When a C atom (bonded to 3 H and N; one of 6 alike) of intact adsorbed Al(NMe2)3 on amorphous HfO2 surface with OH at an areal density of 6.7 nm⁻² (coverage 0.84 per nm²) is calculated with r2SCAN ΔSCF on r2SCAN+rVV10 geometries (remark: not checked against measurements; one small patch, and a learned potential made the glass; at best metastable, as a reacted form is lower), the C 1s core-level shift vs. C bonded to 3 H and N in gaseous tris(dimethylamido)aluminum is -1.08 eV, the initial-state part of the C 1s shift (relative to C bonded to 3 H and N in gaseous Al(NMe2)3) is 0.15 eV and the final-state (screening) part of the C 1s shift (relative to C bonded to 3 H and N in gaseous Al(NMe2)3) is -1.23 eV.
When a C atom (in C8H23HfN4; bonded to 2 H and N, and to C of the surface) of reacted Hf(NMe2)4 (split into C8H23HfN4 (on C) and H (on C)) on clean diamond C(100)(2×1), symmetric-dimer reconstruction (coverage 0.99 per nm²) is calculated with PBEsol ΔSCF on r2SCAN+rVV10 geometries (remark: not checked against measurements; other products may be lower), the core-level shift of C 1s, referenced to C bonded to 3 H and N in isolated Hf(NMe2)4, mean of 8 such atoms is 0.28 eV.
When a C atom (in a molecule with no bond to the surface; bonded to 3 F and C; one of 2 alike) of intact adsorbed hexafluoroacetylacetone (enol) on hydroxylated α-Al2O3 (0001) facet with bridge-bonded OH at a surface concentration of 15.3/nm² (coverage 0.73 per nm²) is calculated with r2SCAN ΔSCF on r2SCAN+rVV10 geometries (remark: not checked against measurements; at best metastable, as a reacted form is lower; less sure, as electrons probably drifted into a level that the hole pulls down), the C 1s core-level shift relative to C bonded to 3 F and C in gas-phase Hhfac, averaged over 2 such atoms is -1.21 eV and the final-state (screening) part of the C 1s shift (relative to C bonded to 3 F and C in gaseous Hhfac, a mean over 2 such atoms) is -0.94 eV.
We ran r2SCAN ΔSCF on r2SCAN+rVV10 geometries on a C atom (in a molecule with no bond to the surface; bonded to 3 H and O; one of 3 alike) of intact adsorbed Si(nPr)(OMe)3 on β-Si3N4 (0001) facet functionalized with NH2 at 6.0/nm² and NH at 6.0/nm² (coverage 0.67 per nm²) (remark: not checked against measurements) and found that its core-level C 1s binding-energy shift (relative to C bonded to 3 H and O in gaseous Si(nPr)(OMe)3, a mean over 3 such atoms) is -0.75 eV, its initial-state part of the C 1s shift (relative to C bonded to 3 H and O in gaseous Si(nPr)(OMe)3, a mean over 3 such atoms) is 0.18 eV and its final-state (screening) part of the C 1s shift (relative to C bonded to 3 H and O in gaseous Si(nPr)(OMe)3, a mean over 3 such atoms) is -0.93 eV.
When a C atom (bonded to O and Co, and to Rh of the surface; one of 3 alike) of intact adsorbed Co(CO)3(NO) on bare Rh(111) (coverage 1.01 per nm²) is calculated with PBEsol ΔSCF on r2SCAN+rVV10 geometries (remark: not checked against measurements; at best metastable, as a reacted form is lower), the C 1s BE shift (adsorbate-free surface WF added, ref. C bound to O and Co in Co(CO)3(NO) gas) is -2.68 eV.
When a C atom (bonded to H, 2 C and Ru, and to Mo of the surface; C-C 1.43 to 1.50 Å, C-Ru 2.25 Å, C-surface Mo 2.55 Å) of intact adsorbed (benzene)(1,3-cyclohexadiene)ruthenium on adsorbate-free Mo (110) facet (coverage 0.89 per nm²) is calculated with PBEsol ΔSCF on r2SCAN+rVV10 geometries (remark: not checked against measurements; partly dissociated, with a bond stretched by over 18%), the core-level C 1s binding-energy shift (relative to C bonded to H, 2 C and Ru in gaseous Ru(C6H6)(chd), a mean over 6 such atoms, after adding the adsorbate-free surface's work function) is -1.14 eV.
We ran PBEsol ΔSCF on r2SCAN geometries on the (Al_Si + Si_C) complex in 4H-SiC (4H polytype, charge +1, on the Si site with 4 C at 1.88 to 1.89 Å and the C site with 4 Si at 1.89 Å, atom: C with 3 Si at 1.86 to 1.92 Å and 1 Al at 1.92 Å, 1.9 Å from the defect) (remark: such values missed their lab check) and found that its C 1s binding energy shift with respect to the corresponding site in the pristine bulk is 0.06 eV and its C 1s XPS chemical shift vs. the mean of all carbon sites in the defect-free crystal is 0.03 eV.
We ran CCSD(T) with a fixed core hole on r2SCAN+rVV10 geometries on a C atom (bonded to 3 H and C) of gaseous butylamine (BuNH2) (isolated molecule) and found that its C 1s core-level shift with respect to C bound to 4 H atoms in gaseous CH4 is -0.27 eV.
We ran HSE06 ΔSCF on r2SCAN+rVV10 geometries on a C atom (in C6H6N; bonded to H and 2 C; one of 5 alike) of the adsorbed product of the step OH* + aniline → NHPh* + H2O on hydroxylated hexagonal La2O3(0001) (10.0 OH/nm²) (coverage 0.83 per nm²) (remark: not checked against measurements; one of several forms of this termination; the surface is metastable, as it has a lower form; the product may have lower forms; a little less sure, as it converged slowly) and found that its core-level C 1s binding-energy shift (relative to C bonded to H and 2 C in gaseous aniline, C-C 1.39 to 1.40 Å) is -1.92 eV.
We ran HSE06 ΔSCF on r2SCAN+rVV10 geometries on a C atom (in C5H5Zr; bonded to H, 2 C and Zr; one of 5 alike) of the adsorbed product of the step O-H* + (O)2Zr(C5H5)(NMe2)* → (O)3Zr(C5H5)* + HNMe2 (earlier: ZrCp(NMe2)3 binds at O-H and loses NMe2 as HNMe2, then the grafted group loses NMe2 as HNMe2 to another O-H) on amorphous SiO2 with 4.1 OH per nm² (coverage 0.69 per nm²) (remark: not checked against measurements; one small patch, and a learned potential made the glass; the surface is metastable, as it has a lower form; the product may have lower forms) and found that its core-level shift of C 1s relative to C bonded to H, 2 C and Zr in gaseous ZrCp(NMe2)3 is 0.73 eV.
We ran PBEsol ΔSCF on HSE06 geometries on a C atom (bonded to 1 H at 1.08 Å and 3 Si at 1.85 to 1.86 Å; bonded to the added H; 3.9 Å into the 4H-SiC from the interface at the Si face (0001) of 4H-SiC) at a Si vacancy with added 3 H (charge -1; 3.4 Å into the 4H-SiC from the interface at the Si face (0001) of 4H-SiC) in a stack of 4H-SiC with SiO2 films on its polar faces (remark: atoms' shifts narrowly missed their lab check; one small model of the interface) and found that its change in the same atom's C 1s binding energy on introducing the defect is -0.48 eV, its initial-state part of the defect-induced C 1s BE shift (same atom, with vs. without the defect) is -0.75 eV and its final-state (screening) contribution to the C 1s binding energy shift relative to the same atom in the defect-free structure is 0.27 eV.
When a C atom (in C3NiO3; bonded to O and Ni) of the adsorbed product of the step Ni(CO)4 → Ni(CO)3* + CO* on adsorbate-free Pt (111) facet (coverage 0.94 per nm²) is calculated with RPBE ΔSCF on r2SCAN+rVV10 geometries (remark: not checked against measurements; the program warned about the relaxation's electronic state; the product may have lower forms), the C 1s BE shift (adsorbate-free surface WF added, ref. C bound to O and Ni in Ni(CO)4 gas) is -2.27 eV.
When a C atom (in C2H5; bonded to 3 H and C, and to Zr of the surface) of the adsorbed product of the step ZnEt* → Zn* + Et* (earlier: ZnEt2 dissociates at its bond to Et) on bare m-ZrO2(-111) surface (coverage 0.75 per nm²) is calculated with r2SCAN ΔSCF on r2SCAN+rVV10 geometries (remark: not checked against measurements; the product may have lower forms), the C 1s core-level shift (CLS) relative to C bonded to 3 H and C in gas-phase ZnEt2 is -0.85 eV, the initial-state part of the C 1s shift (relative to C bonded to 3 H and C in gaseous ZnEt2) is 0.63 eV and the core-hole screening (final-state) term of the C 1s binding energy shift w.r.t. C with 3 H and one C neighbors in gas-phase DEZ is -1.48 eV.
When a C atom (bonded to 3 H and C; one of 12 alike) of intact adsorbed Hf(OtBu)4 on Ru(0001) surface with a 1/4 ML p(2×2) oxygen adlayer in hcp hollow sites (coverage 0.57 per nm²) is calculated with RPBE ΔSCF on r2SCAN+rVV10 geometries (remark: not checked against measurements; a bond of the surface opens), the core-level C 1s binding-energy shift (relative to C bonded to 3 H and C in gaseous Hf(OtBu)4, after adding the adsorbate-free surface's work function) is -0.23 eV.
We ran PBEsol ΔSCF on r2SCAN+rVV10 geometries on a C atom (bonded to 3 C) of intact adsorbed Ru(EtCp)2 on distorted, bare (100) slab of cubic TaN (coverage 0.65 per nm²) (remark: not checked against measurements; the thin slab distorts; the surface is metastable, as it has a lower form; a lower magnetic state wasn't used; partly dissociated, with a bond stretched by over 18%; the slab is probably too thin, so it may be 0.4 eV off; a bond of the surface opens) and found that its core-level C 1s binding-energy shift (relative to C bonded to 3 C and Ru in gaseous Ru(EtCp)2, after adding the adsorbate-free surface's work function) is -2.36 eV.
We ran r2SCAN ΔSCF on r2SCAN+rVV10 geometries on a C atom (bonded to H and 2 C, and to Co of the surface; C-C 1.43 to 1.44 Å, C-surface Co 2.36 Å; one of 2 alike) of intact adsorbed PhSH on adsorbate-free Co (0001) facet (coverage 1.19 per nm²) (remark: not checked against measurements; at best metastable, as a reacted form is lower) and found that its core-level C 1s binding-energy shift (relative to C bonded to H and 2 C in gaseous PhSH, C-C 1.39 to 1.40 Å, after adding the adsorbate-free surface's work function) is -0.41 eV, its initial-state part of the C 1s shift (relative to C bonded to H and 2 C in gaseous PhSH, C-C 1.39 to 1.40 Å, after adding the adsorbate-free surface's work function) is 2.40 eV and its final-state (screening) part of the C 1s shift (relative to C bonded to H and 2 C in gaseous PhSH, C-C 1.39 to 1.40 Å, after adding the adsorbate-free surface's work function) is -2.81 eV.
We ran r2SCAN ΔSCF on r2SCAN+rVV10 geometries on a C atom (in C8H24N4Ta; bonded to 3 H and N; one of 8 alike) of reacted Ta(NMe2)5 (split into C8H24N4Ta (on Ge) and C2H6N (on Ge)) on clean (100) surface of germanium with p(2×2) ordering of buckled dimers (coverage 0.78 per nm²) (remark: not checked against measurements; other products may be lower) and found that its ΔBE(C 1s) referenced to C with 3 H neighbors and one N neighbor in gaseous Ta(NMe2)5 is 0.41 eV, its initial-state part of the C 1s shift (relative to C bonded to 3 H and N in gaseous Ta(NMe2)5) is 1.51 eV and its final-state (screening) part of the C 1s shift (relative to C bonded to 3 H and N in gaseous Ta(NMe2)5) is -1.10 eV.
When a C atom (bonded to 3 C and Ru) of intact adsorbed Ru(EtCp)2 on Si0.5Ge0.5(100)-p(2×2) (clean, asymmetric-dimer model) (coverage 0.82 per nm²) is calculated with HSE06 ΔSCF on r2SCAN+rVV10 geometries (remark: not checked against measurements; one random arrangement of the alloy; partly dissociated, with a bond stretched by over 18%; less sure, as electrons probably drifted into a level that the hole pulls down), the core-level C 1s binding-energy shift (relative to C bonded to 3 C and Ru in gaseous Ru(EtCp)2) is 0.08 eV.
We ran r2SCAN ΔSCF on r2SCAN+rVV10 geometries on a C atom (bonded to 3 H and C; 4.0 Å above the adsorbate-free surface's top heavy atom) of intact adsorbed iPrOH on clean NiAl(110) surface (coverage 1.08 per nm²) (remark: not checked against measurements; the hole is probably overscreened in this small cell; a charge-transfer final state, so the main line may lie higher) and found that its core-level C 1s binding-energy shift (relative to C bonded to 3 H and C in gaseous iPrOH, a mean over 2 such atoms, after adding the adsorbate-free surface's work function) is 0.20 eV and its final-state (screening) part of the C 1s shift (relative to C bonded to 3 H and C in gaseous iPrOH, a mean over 2 such atoms, after adding the adsorbate-free surface's work function) is -1.47 eV.
We ran r2SCAN ΔSCF on r2SCAN+rVV10 geometries on a C atom (bonded to 3 H and C) of intact adsorbed acetic acid on clean β-Ga2O3(010) slab (coverage 0.73 per nm²) (remark: not checked against measurements; the surface is metastable, as it has a lower form; at best metastable, as a reacted form is lower; a bond of the surface opens) and found that its C 1s core-electron binding energy shift (ΔCEBE) relative to C bound to 3 H and C in an isolated AcOH molecule is -1.34 eV, its C 1s chemical shift in the initial-state approximation, referenced to carbon bonded to 3 H and one C in the free AcOH molecule is 0.02 eV and its C 1s BE shift due to final-state effects (ref. C bound to 3 H and C in AcOH vapour) is -1.36 eV.
When a C atom (bonded to 3 H and C; one of 2 alike) of intact adsorbed ZnEt2 on bare NiSi (010) substrate (Pnma axes, b < a, c) (coverage 0.44 per nm²) is calculated with RPBE ΔSCF on r2SCAN+rVV10 geometries (remark: not checked against measurements; the thin slab distorts; the surface is metastable, as it has a lower form; at best metastable, as a reacted form is lower), the C 1s core-level shift vs. C bonded to 3 H and C in gaseous DEZ (adsorbate-free surface work function added) is -1.69 eV.
When a C atom (bonded to 3 H and C) of intact adsorbed AlH3(NEtMe2) on adsorbate-free Cu (111) facet (coverage 1.14 per nm²) is calculated with r2SCAN ΔSCF on r2SCAN+rVV10 geometries (remark: not checked against measurements; at best metastable, as a reacted form is lower; the hole is probably overscreened in this small cell; a charge-transfer final state, so the main line may lie higher), the core-level C 1s binding-energy shift (relative to C bonded to 3 H and C in gaseous AlH3(NEtMe2), after adding the adsorbate-free surface's work function) is -0.07 eV and the final-state (screening) part of the C 1s shift (relative to C bonded to 3 H and C in gaseous AlH3(NEtMe2), after adding the adsorbate-free surface's work function) is -1.41 eV.
When a C atom (in C2H6GaO; bonded to 2 H, C and Ga) of the adsorbed product of the step O-GaEt2* + H2O → O-GaEt(OH)* + C2H6 (earlier: GaEt3 binds at O-H and loses Et as C2H6) on hydroxylated rutile SnO2(110), 4.7 OH_t and 4.7 OH_b per nm² (coverage 0.78 per nm²) is calculated with HSE06 ΔSCF on r2SCAN+rVV10 geometries (remark: not checked against measurements; the product may have lower forms), the C 1s chemical shift relative to C bonded to 2 H, C and Ga in gas-phase Ga(C2H5)3 is -0.19 eV.
When a C atom (bonded to 2 H, O and C) of intact adsorbed EtOH on adsorbate-free Pd (111) facet (coverage 0.95 per nm²) is calculated with PBEsol ΔSCF on r2SCAN+rVV10 geometries (remark: not checked against measurements), the core-level C 1s binding-energy shift (relative to C bonded to 2 H, O and C in gaseous EtOH, after adding the adsorbate-free surface's work function) is -1.20 eV.
When a C atom (in C2H5O; bonded to 2 H, O and C) of reacted EtOH (split into C2H5O (on Y) and H (on O)) on hydroxylated bixbyite Y2O3(111), with 3.1 bridging OH per nm² (coverage 0.52 per nm²) is calculated with HSE06 ΔSCF on r2SCAN+rVV10 geometries (remark: not checked against measurements; other products may be lower), the C 1s CLS relative to the free EtOH molecule, C bound to 2 H, O and C is -2.16 eV.
When a C atom (bonded to 2 H, C and Ru, and to Ru of the surface) of intact adsorbed (2,4-dimethylpentadienyl)(ethylcyclopentadienyl)ruthenium on clean RuAl(110) surface (coverage 1.00 per nm²) is calculated with PBEsol ΔSCF on r2SCAN+rVV10 geometries (remark: not checked against measurements; partly dissociated, with a bond stretched by over 18%), the core-level C 1s binding-energy shift (relative to C bonded to 2 H, C and Ru in gaseous Ru(EtCp)(dmpd), after adding the adsorbate-free surface's work function) is -0.01 eV.
We ran PBEsol ΔSCF on r2SCAN+rVV10 geometries on a C atom (bonded to 3 F and C; one of 2 alike) of intact adsorbed hexafluoroacetylacetone (enol) on clean TiN(100) surface (coverage 0.86 per nm²) (remark: not checked against measurements; at best metastable, as a reacted form is lower) and found that its core-level C 1s binding-energy shift (relative to C bonded to 3 F and C in gaseous Hhfac, a mean over 2 such atoms, after adding the adsorbate-free surface's work function) is -3.97 eV.
We ran HSE06 ΔSCF on r2SCAN+rVV10 geometries on a C atom (in C7H5CoO2; bonded to H, 2 C and Co; one of 5 alike) of reacted CoCp(CO)2 (inserted into a surface Si-Si bond) on Si(100)-(2×1), with one F on each dimer atom (coverage 0.85 per nm²) (remark: not checked against measurements; other products may be lower) and found that its core-level C 1s binding-energy shift (relative to C bonded to H, 2 C and Co in gaseous CoCp(CO)2) is -0.33 eV.
When the (C_P + Si_In) complex in zinc blende InP (F-43m) (charge 0, atom: C with 1 Si at 1.87 Å and 3 In at 2.30 Å, part of the defect) is calculated with PBEsol ΔSCF on r2SCAN geometries (remark: such values missed their lab check; one k-point can split like atoms by about 0.3 eV), the C 1s XPS chemical shift vs. C on the P site (q = -1) is 0.58 eV.
When a C atom (in C4H10AlO; bonded to 3 H and C; one of 2 alike) of the adsorbed product of the step O-H* + AlMe2(OiPr) → O-AlMe(OiPr)* + CH4 on (0001)-oriented wurtzite-phase ZnO, surface-hydroxylated to 5.6 bridging OH groups/nm² (coverage 0.92 per nm²) is calculated with PBEsol ΔSCF on r2SCAN+rVV10 geometries (remark: not checked against measurements; the slab has an unscreened polarization field; the product may have lower forms), the C 1s ΔBE relative to C bound to 3 H and C in gas-phase DMAI is -2.03 eV.
When a C atom (bonded to H, 2 C and Mo, and to W of the surface; C-C 1.45 to 1.53 Å, C-Mo 2.32 Å, C-surface W 2.33 Å) of intact adsorbed Mo(C6H6)2 on adsorbate-free W (110) facet (coverage 0.88 per nm²) is calculated with r2SCAN ΔSCF on r2SCAN+rVV10 geometries (remark: not checked against measurements; partly dissociated, with a bond stretched by over 18%), the core-level C 1s binding-energy shift (relative to C bonded to H, 2 C and Mo in gaseous Mo(C6H6)2, after adding the adsorbate-free surface's work function) is -0.78 eV, the initial-state part of the C 1s shift (relative to C bonded to H, 2 C and Mo in gaseous Mo(C6H6)2, after adding the adsorbate-free surface's work function) is 1.55 eV and the final-state (screening) part of the C 1s shift (relative to C bonded to H, 2 C and Mo in gaseous Mo(C6H6)2, after adding the adsorbate-free surface's work function) is -2.33 eV.
We ran HSE06 ΔSCF on r2SCAN geometries on C on As's site next to Ga on As's site in zinc-blende GaAs (F-43m) (charge +1, atom: C with 4 Ga at 2.00 to 2.05 Å, part of the defect) (remark: such values missed their lab check; the ground state's spin is unsure; one k-point can split like atoms by about 0.3 eV) and found that its C 1s XPS chemical shift vs. C on the As site (q = -1) is 0.36 eV.